1. ZnMgO₂ (No. 164), under uniaxial strain of -0.5% in the [0001] direction: DFT-PBEsol lowest optical phonon at the zone centre (negative if imaginary) 83.01 cm⁻¹, mean lattice thermal conductivity at 300 K 6.372 W/(m K), lattice thermal conductivity across the c axis at 300 K 7.641 W/(m K), lattice thermal conductivity along the c axis at 300 K 3.836 W/(m K), mean lattice thermal conductivity at 300 K with a single isotope of each element 6.496 W/(m K)
2. Al₃Cu₂PdZr₃ (No. 189): DFT-PBEsol elastic constant C33 203.7 GPa, elastic constant C44 99.05 GPa, Poisson's ratio (Hill average) 0.275, longitudinal speed of sound in a polycrystal 6.004 km/s, transverse speed of sound in a polycrystal 3.347 km/s, elastic Debye temperature 435.1 K
3. SrRaS₂ (No. 166): DFT-r2SCAN volume 31.7 Å³/atom
4. SnGaYLa (No. 38): DFT-PBEsol formation energy -0.74 eV/atom
5. ZrLiNO (No. 59), lattice parameters set to LiTiNO values: DFT-HSE06 (remark: doubtful: a control may not isolate what it is meant to, or may not be quite as described) calculated band gap 1.85 eV
6. VZr₂B₄ (No. 71), (001) plane strained biaxially by +2.4%, remaining dimensions unchanged: DFT-r2SCAN density of states within about 0.2 eV of the Fermi level 0.477 states/eV per atom, energy relative to the unstrained cell 18.77 meV/atom, mean in-plane stress, positive in tension 10.70 GPa
7. RhMg₂ (No. 15): HISS lowest optical phonon at the zone centre (negative if imaginary) 72.49 cm⁻¹
8. CuNbTaHf (No. 216), lattice parameters set to HfTaNbIr values: DFT-PBEsol resistivity at 300 K 23.3 μΩ cm
9. MnIrCoGe (F-43m), at 12 GPa: PBEsol+DMFT calculated band gap 0.00 eV
10. HgMnSe₂ (No. 166): LDA+SOC density of states within about 0.2 eV of the Fermi level 0.465 states/eV per atom, largest spin moment on one atom 2.484 μB, largest orbital moment on one atom, in size 0.023 μB
11. MoCl₃ (No. 167): r2SCANh magnetic moment 0.00 μB/atom
12. CuNa₅SbAs (No. 160): r2SCAN+D3(BJ)+SOC electron effective mass 0.54 m_e